First-principles data

- Mo(110), with half a layer of O in threefold hollows (2×1), C atom (bonded to H and 2 C; one of 5 alike) of intact adsorbed aniline, coverage 0.89 per nm²: PBEsol ΔSCF on r2SCAN+rVV10 geometries (remark: not checked against measurements) core-level C 1s binding-energy shift (relative to C bonded to H and 2 C in gaseous aniline, a mean over 5 such atoms, after adding the adsorbate-free surface's work function) -0.41 eV
- beta-Ga2O3 (space group C2/m), Ni on Ga's site, octahedral Ga site, charge +1: HSE06 minimum principal value of the onsite force-constant tensor Φ_ii of the nickel atom 30.2 eV/Å², intermediate principal on-site spring constant k_mid of nickel 34.2 eV/Å², on-site spring constant k_max of nickel in the direction of greatest stiffness 34.5 eV/Å²
- sulfur-doped In2O3 (Ia-3) with [S_O] = 1.9×10²¹ cm⁻³ (4.17% of that sublattice), non-SOC calculation, ordered array of neutral impurities, host at its undoped r2SCAN lattice constants: HSE06 on r2SCAN geometries (remark: not checked against measurements) E_V(doped) − E_V(undoped) with the host cores aligned 0.014 eV, spectral weight P_Km(k) of the valence band edge state 94 %, S character of the VBM 4.4 %, CBM shift upon doping, with host-core alignment 0.170 eV, spectral weight retained by the conduction band edge 95 %, fraction of the conduction band edge state on sulfur 2.7 %
- SiO2/4H-SiC(11-20) system with nitrogen incorporation, interstitial H (charge +1; 7.3 Å into the 4H-SiC from the interface; nearest its centre are H at 0.0 Å, C at 1.1 Å and Si at 1.9 Å) in a stack: PBEsol on HSE06 geometries (remark: atoms' shifts narrowly missed their lab check; one small model of the interface) initial-state shift in the 2p binding energy of one silicon atom caused by the defect centered 2.5 Å away 0.46 eV, defect-induced ΔE_B(Si 2p) (initial state, averaged over 2 atoms 2.8 Å from the defect center) 0.40 eV, initial-state shift in the 1s binding energy of one carbon atom caused by the defect centered 2.8 Å away 0.43 eV, initial-state shift in the 1s binding energy of one carbon atom caused by the defect centered 2.9 Å away 0.42 eV, initial-state shift in the 2p binding energy of one silicon atom caused by the defect centered 3.0 Å away 0.97 eV, defect-induced ΔE_B(C 1s) (initial state, averaged over 2 atoms 3.1 Å from the defect center) 0.49 eV
- tantalum(III) nitride (space group Fm-3m), freestanding 0.78 nm (110) film, conduction along [001] at 300 K, 5 atomic planes thick: PBEsol on rescaled r2SCAN geometries (remark: not checked against measurements) ballistic electrical conductance per unit transverse length 7.65 G₀/nm, specific ballistic conductance G_b/A 0.766 ×10¹⁵ S/m², ratio of ballistic conductance per cross-sectional area to that of the bulk 0.511, (σ/τ)/(σ/τ)_bulk at equal constant τ 0.249, majority-spin ballistic conductance fraction G_maj/(G_maj + G_min) 49 %
- reaction Si2H6* → 2 SiH3* on Ni/Si-terminated NiSi(111) precovered with 8.6 CO per nm², supercell area of 1.16 nm²: optB88-vdW//rev-vdW-DF2 (remark: the same calculation in rev-vdW-DF2 missed its lab check on clean surfaces' barriers; the surface itself rearranges; the layer rearranges into a higher form than its reference, and a lower one may exist; the saddle has no imaginary mode on a rigid slab; DFT didn't follow the whole path) reverse activation energy relative to the separately adsorbed products 2.68 eV
- H-covered AlN(000-1), reaction GaCl(g) → GaCl* (adsorption of a growth species), H on three top atoms in four, 1.00 nm² cell: RPBE//r2SCAN+rVV10 (remark: not checked against measurements) adsorption energy E_ads (negative if bound) -0.62 eV
- oxygen vacancy in amorphous In–Ga–Zn–O (In:Ga:Zn = 3:1:2), electron chemical potential at the CBM, 24 sampled sites that can bind excess electrons: r2SCAN (remark: a learned potential made the glass; not checked against measurements) percentage of sites whose stable charge state is +2 96 %, percentage of sites whose stable charge state is 0 4 %